According to DFT (r2SCAN), H6IrLiRb2(11-20) (P-3m1, trigonal) (11.8 Å film) has an electron affinity of 1.30 eV. At the DFT (r2SCAN) level, MgNOSc (P4/mmm, tetragonal) shows a lattice constant a of 3.115 Å and a lattice constant c of 4.370 Å. At the DFT-PBEsol level, Li3NbO4 (Pmn21) shows a shear modulus (Hill average) of 23.97 GPa, a Young's modulus (Hill average) of 62.94 GPa, a Poisson's ratio (Hill average) of 0.313, a longitudinal speed of sound in a polycrystal of 5.150 km/s, a transverse speed of sound in a polycrystal of 2.686 km/s and an elastic Debye temperature of 401.0 K. At the r²SCAN+rVV10 level, Bi_Te in Pt2Se3Te (P2/m, monoclinic) (1 in 4) shows a substitution energy of 0.22 eV. At the DFT (r2SCAN) level, a neutral Ta vacancy (site 2 of 2) in Ta4VN5 (P-6m2) (40-atom cell) shows a mean outward shift of the defect site's first shell of neighbours of 0.066 Å and a largest shift of a host atom of 0.150 Å. At the DFT-PBEsol level, S3SeSnW (Imm2, orthorhombic) shows a lowest optical phonon at the zone centre (negative if imaginary) of 26.29 cm⁻¹. At the DFT (r2SCAN) level, Ni2PtZr2 (P4/mbm, tetragonal) shows a lattice constant a of 6.930 Å and a lattice constant c of 3.275 Å. According to SOGGA, a 2D sheet of Se3TeW2 (Pm, monoclinic) (2 layers) has a density of states within about 0.2 eV of the Fermi level of 0.162 states/eV per atom.